Calculated properties

SevenNet-l3i5 (machine-learned potential) gives ordered Ta$_{3}$Se$_{0.5}$S$_{0.5}$ [Pm$\bar{3}$] (remark: doubtful: the cell and its end members may not have kept one structure) an energy of mixing from Ta3Se and Ta3S in the Pm-3n structure of 3.664 meV/atom.